first-order saddle point for MoOF$_4$ + CH$_3$CH(CH$_3$)OH -> MoO(CH$_3$CH(CH$_3$)O)F$_3$ + HF in the gas phase (protolysis step), reaction path with 2S+1 = 1 by ωB97X-D3(BJ) => distance between the H and F atoms of the bond being made 1.19 Å, H–F Mayer bond order (forming bond) 0.44
the reactant complex of the gas-phase protolysis TiHF3 + H2 → TiH2F2 + HF, singlet by ωB97X-D3(BJ) => separation of the hydrogen and fluorine atoms between which the reaction forms a bond 2.68 Å, MBO(H–F) for the bond formed during the reaction 0.00
activated complex of the gas-phase reaction in which SiH$_2$Cl$_2$ silylates MoOF$_4$ to yield MoO(SiHCl$_2$)F$_3$ and HF, reaction path with 2S+1 = 1 by ωB97X-V => distance between the H and F atoms of the bond being made 1.24 Å, H–F Mayer bond order (forming bond) 0.35
the transition state of the gas-phase silylation HfF4 + SiHCl3 → Hf(SiCl3)F3 + HF, singlet path by ωB97X-D3(BJ) => distance between the H and F atoms of the bond being made 1.05 Å, H–F Mayer bond order (forming bond) 0.61
product complex for the gas-phase protonolysis reaction InF$_2$I + HI → InFI$_2$ + HF, calculated as a singlet by ωB97X-D3(BJ) => separation of the hydrogen and fluorine atoms between which the reaction forms a bond 0.99 Å, MBO(H–F) for the bond formed during the reaction 0.78
transition state for the gas-phase protolysis reaction RhF$_6$ + CH$_3$CH$_2$OH → Rh(CH$_3$CH$_2$O)F$_5$ + HF, quartet path by ωB97X-D3(BJ) => distance between the H and F atoms of the bond being made 0.94 Å, H–F Mayer bond order (forming bond) 0.92
the gas-phase protolysis PtF6 + CH3CH(CH3)OH → Pt(CH3CH(CH3)O)F5 + HF by ωB97X-D3(BJ) => H–F internuclear separation for the new bond in the second-listed product 0.93 Å, MBO of the newly formed H–F bond in product 2 0.97
activated complex in the gas-phase protolytic reaction MoF$_6$ + CH$_3$C(O)OH → Mo(CH$_3$C(O)O)F$_5$ + HF, reaction path with 2S+1 = 1 by ωB97X-D3(BJ) => distance between the H and F atoms of the bond being made 0.96 Å, H–F Mayer bond order (forming bond) 0.87
proton-transfer transition state of the gas-phase ligand exchange MoF5 + (CH3)2NNH2 → Mo(CH3N(CH3)NH)F4 + HF, doublet path by ωB97X-D3(BJ) => distance between the H and F atoms of the bond being made 1.11 Å, H–F Mayer bond order (forming bond) 0.56
the transition state of the gas-phase protolysis ReF6 + HI → ReF5I + HF, doublet path by ωB97X-D3(BJ) => distance between the H and F atoms of the bond being made 1.37 Å, H–F Mayer bond order (forming bond) 0.21
transition state for the gas-phase protolysis reaction MoClF$_5$ + HCl → MoCl$_2$F$_4$ + HF, reaction path with 2S+1 = 1 by ωB97X-D3(BJ) => distance between the H and F atoms of the bond being made 1.23 Å, H–F Mayer bond order (forming bond) 0.33